DFT results

| formula | space group | method | result |
|---|---|---|---|
| InAg$_4$Ca | #216 | r²SCAN | nearest neighbours (Ag–Ag) 2.78 Å; nearest neighbours (Ag–In) 3.27 Å; nearest neighbours (Ca–Ag) 3.27 Å |
| Pd14PtAl | Amm2 | r²SCAN | nearest neighbours (Pd–Al) 2.72 Å; nearest neighbours (Pd–Pd) 2.73 Å; nearest neighbours (Pd–Pt) 2.73 Å |
| CaGd4ON4 | I4/m | r²SCAN | nearest neighbours (Gd–N) 2.43 Å; nearest neighbours (Ca–O) 2.47 Å |
| C9H20N4 | Cmc21 | r2SCAN+rVV10 | nearest neighbours (H–N) 1.04 Å; nearest neighbours (C–H) 1.09 Å; nearest neighbours (N–N) 1.18 Å; nearest neighbours (C–N) 1.52 Å |
| Ni3RhZn | P21/m | r²SCAN | nearest neighbours (Ni–Zn) 2.47 Å; nearest neighbours (Ni–Rh) 2.50 Å |
| Mn$_3$O$_2$F$_4$ | #12 | r2SCAN+U | nearest neighbours (Mn–O) 1.84 Å; nearest neighbours (Mn–F) 1.97 Å |
| MoPr$_3$O$_7$ | #19 | r2SCAN+U | nearest neighbours (Mo–O) 1.85 Å; nearest neighbours (Pr–O) 2.33 Å |
| PuZn$_3$Cs$_2$F$_{12}$ | #12 | r2SCAN+U | nearest neighbours (Zn–F) 1.96 Å; nearest neighbours (Pu–F) 2.17 Å; nearest neighbours (Cs–F) 3.19 Å |
| C$_3$H$_{11}$AlOSi | #15 | r2SCAN+rVV10 | nearest neighbours (H–C) 1.09 Å; nearest neighbours (Al–H) 1.59 Å; nearest neighbours (Si–O) 1.68 Å |
| PtPdNa$_4$H$_4$ | #123 | r²SCAN | nearest neighbours (Pt–H) 1.66 Å; nearest neighbours (Pd–H) 1.68 Å; nearest neighbours (Na–H) 2.33 Å |
| MnCaGe$_2$O$_6$ | #15 | r2SCAN+U | nearest neighbours (Ge–O) 1.71 Å; nearest neighbours (Mn–O) 2.12 Å; nearest neighbours (Ca–O) 2.34 Å |
| Ag$_2$La$_5$C$_2$ | #55 | r²SCAN | nearest neighbours (C–C) 1.38 Å; nearest neighbours (La–C) 2.40 Å; nearest neighbours (La–Ag) 3.13 Å |
| In$_4$Ag$_3$MgLa$_2$ | #115 | r²SCAN | nearest neighbours (Ag–In) 2.67 Å; nearest neighbours (Mg–In) 2.83 Å; nearest neighbours (La–Ag) 3.48 Å |
| Tc$_2$H | #164 | r²SCAN | nearest neighbours (Tc–H) 2.00 Å |
| NiFr$_2$Cl$_5$ | #123 | r2SCAN+U+rVV10 | nearest neighbours (Ni–Cl) 2.25 Å; nearest neighbours (Fr–Cl) 3.58 Å |
| BaZn2Ga6 | P4/mmm | r²SCAN | nearest neighbours (Zn–Zn) 2.49 Å; nearest neighbours (Zn–Ga) 2.67 Å; nearest neighbours (Ga–Ga) 2.78 Å; nearest neighbours (Ba–Ga) 3.48 Å |
| strontium niobium oxynitride | #132 | r²SCAN | nearest neighbours (Nb–O) 2.02 Å; nearest neighbours (Nb–N) 2.03 Å; nearest neighbours (Sr–O) 2.69 Å; nearest neighbours (Sr–N) 2.71 Å |
| Y$_6$La$_2$Ca | #2 | r²SCAN | nearest neighbours (La–Y) 3.58 Å; nearest neighbours (Y–Y) 3.61 Å; nearest neighbours (Ca–Y) 3.65 Å |
| Ir$_3$Mg$_3$Gd$_2$La | #38 | r²SCAN | nearest neighbours (Mg–Ir) 2.67 Å; nearest neighbours (Gd–Ir) 2.98 Å; nearest neighbours (La–Ir) 3.04 Å |
| ZnPd$_7$Ca$_2$P$_3$ | #119 | r²SCAN | nearest neighbours (Pd–P) 2.30 Å; nearest neighbours (Pd–Pd) 2.74 Å; nearest neighbours (Pd–Zn) 2.74 Å; nearest neighbours (Ca–P) 3.05 Å |
| SnRh$_3$La$_2$ | #166 | r²SCAN | nearest neighbours (Rh–Sn) 2.67 Å; nearest neighbours (La–Rh) 3.01 Å |
| Cu$_2$Mg$_2$Sc$_3$ | #65 | r²SCAN | nearest neighbours (Cu–Cu) 2.49 Å; nearest neighbours (Mg–Cu) 2.69 Å; nearest neighbours (Sc–Cu) 2.71 Å; nearest neighbours (Sc–Mg) 3.16 Å |
| SrLaB$_2$O$_6$ | #15 | r²SCAN | nearest neighbours (B–O) 1.36 Å; nearest neighbours (La–O) 2.42 Å; nearest neighbours (Sr–O) 2.52 Å |
| Al$_{10}$Ru$_2$La | #63 | r²SCAN | nearest neighbours (Ru–Al) 2.58 Å; nearest neighbours (Al–Al) 2.62 Å; nearest neighbours (La–Al) 3.20 Å |